Calculated properties

gas-phase reaction BH2Br → BH + HBr
functional: ωB97M-V//PBE0-D3(BJ)
remark: not checked against measurements
reaction enthalpy at 298 K: 428.5 kJ/mol

gas-phase reaction Al(acac)(CH3)2 → Al(CH3)2 + acac, acac: acetylacetonate
functional: r2SCAN-D4//PBE0-D3(BJ)
remark: not checked against measurements
reaction enthalpy at 298 K: 562.4 kJ/mol

gas-phase reaction AlH2(OEt) → AlH3 + MeCHO
functional: ωB97M-V//PBE0-D3(BJ)
remark: not checked against measurements
reaction enthalpy at 298 K: 199.3 kJ/mol
Gibbs energy of reaction at 298 K and 1 bar: 157 kJ/mol
Gibbs energy of reaction at 500 K and 1 bar: 128 kJ/mol
Gibbs energy of reaction at 700 K and 1 bar: 99 kJ/mol

gas-phase reaction Ru(C2H5)Cp(CO)2 + Si(NH2)4 → Ru(NH2)Cp(CO)2 + Si(NH2)3(CH2CH3), second reactant: a molecular model of an amino group; surface modeled: silicon nitride
functional: PW6B95-D3(BJ)//ωB97X-D3(BJ)
remark: not checked against measurements
reaction enthalpy at 298 K: 101.6 kJ/mol

the gas-phase ligand exchange In(CH3)3 + SiH(CH3)3 → InH(CH3)2 + Si(CH3)4
functional: r2SCAN-D4//ωB97X-D3(BJ)
remark: not checked against measurements
reaction enthalpy at 298 K: -28.3 kJ/mol

abstraction NbI5(g) + SiH3(g) → NbI4(g) + SiH3I(g)
functional: PBE0-D3(BJ)//ωB97X-D3(BJ)
remark: the same calculation in ωB97M-V missed its lab check on transition metals' reaction enthalpies
reaction enthalpy at 298 K: -175.9 kJ/mol

gas-phase reaction AlCl → Al + Cl
functional: r2SCAN-D4//PBE0-D3(BJ)
remark: not checked against measurements
reaction enthalpy at 298 K: 501.5 kJ/mol

gas-phase reaction SiH3(iPr) → SiH4 + propene
functional: CCSD(T)//PBE0-D3(BJ)
remark: not checked against measurements
reaction enthalpy at 298 K: 104.9 kJ/mol